Computed values

Compound	Case	Functional	Shortest Cu-Rh distance [Å]	Shortest Cu-Cu distance [Å]	Bader charge of the Cu solute [e]	Expansion normal to the boundary, relative to the clean one [Å]
Cu at the Σ3 (112)[1-10] symmetric tilt grain boundary in fcc Rh	substituting for Rh, 5.65 solute atoms per nm²	DFT-r2SCAN	2.52	2.69	0.18	-0.13